DFT results

Calculations on an O atom (bonded to 2 Ga and 1 Zn; 2.80 Å from the defect) at an O vacancy holding one H (charge +1; as H on metal; the missing O was bonded to 2 Ga and 1 Zn; nearest metals Ga at 2.1 Å, Zn at 2.4 Å, Ga at 2.5 Å, Ga at 2.6 Å and Zn at 3.2 Å) in amorphous Ga-Zn mixed oxide with a molar Ga-to-Zn ratio of 2:1 with HSE06 on r2SCAN geometries (remark: such values missed their lab check; a learned potential made the glass) yield a C_Q(¹⁷O) of 6.01 MHz.
With HSE06 on r2SCAN geometries, we obtain for an O atom (bonded to 4 In; 3.38 Å from the defect) at interstitial H (charge +1; as a hydroxyl; nearest metals Ga at 2.5 Å, In at 2.5 Å, In at 2.6 Å, In at 2.6 Å and In at 3.1 Å) in amorphous In-Ga mixed oxide with a molar In-to-Ga ratio of 3:1 (remark: such values missed their lab check; a learned potential made the glass) a C_Q(¹⁷O) of 2.68 MHz.
With r2SCAN, we obtain for an O atom (bonded to 1 Ga and 3 Zn at 1.85 to 2.38 Å) in amorphous Ga-Zn mixed oxide with a molar Ga-to-Zn ratio of 1:1 (quenched sample no. 8, free of defects) (remark: such values missed their lab check; a learned potential made the glass; the sign means little, as η is near 1) a C_Q(¹⁷O) of 2.30 MHz and an EFG asymmetry parameter η of 0.90.
Calculations on an O atom (bonded to 4 In; 2.95 Å from the defect) at interstitial H (charge -1; as H on metal; nearest metals In at 1.8 Å, In at 1.9 Å, Zn at 2.6 Å, In at 3.2 Å and Zn at 3.5 Å) in amorphous In-Zn mixed oxide with a molar In-to-Zn ratio of 2:1 with r2SCAN (remark: such values missed their lab check; a learned potential made the glass; usually not the lowest form at this charge) yield a C_Q(¹⁷O) of 1.43 MHz and an EFG asymmetry parameter η of 0.70.
Calculations on an O atom (bonded to 3 Ga at 1.83 to 2.25 Å) in amorphous In-Ga mixed oxide with a molar In-to-Ga ratio of 1:2 (quenched sample no. 3, free of defects) with HSE06 on r2SCAN geometries (remark: such values missed their lab check; a learned potential made the glass) yield a C_Q(¹⁷O) of 5.29 MHz.
With LAK on r2SCAN geometries, we obtain for an O atom (bonded to 2 In and 1 Ga; 3.13 Å from the defect) at an O vacancy (charge +2; the missing O was bonded to 2 In and 2 Ga; nearest metals In at 2.1 Å, Ga at 2.2 Å, In at 2.2 Å, Ga at 2.5 Å and Ga at 3.7 Å) in amorphous In-Ga mixed oxide with a molar In-to-Ga ratio of 2:1 (remark: such values missed their lab check; a learned potential made the glass) a C_Q(¹⁷O) of 5.23 MHz.
With HSE06 on r2SCAN geometries, we obtain for an O atom (bonded to 3 Ga at 1.88 to 1.89 Å) in amorphous Ga-Zn mixed oxide with a molar Ga-to-Zn ratio of 5:1 (quenched sample no. 5, free of defects) (remark: such values missed their lab check; a learned potential made the glass) a C_Q(¹⁷O) of 6.27 MHz.
Calculations on an O atom (neighbours In at 2.06 Å (which has 5 O), In at 2.08 Å (5 O), In at 2.08 Å (5 O); 2.52 Å from the defect) at an O vacancy (charge +2; the missing O was bonded to 4 In; nearest metals In at 2.4 Å, In at 2.4 Å, In at 2.4 Å, In at 2.5 Å and In at 3.1 Å) in In₂O₃ in the amorphous phase with LAK on r2SCAN geometries (remark: such values missed their lab check; a learned potential made the glass) yield a C_Q(¹⁷O) of 3.57 MHz and an EFG asymmetry parameter η of 0.54.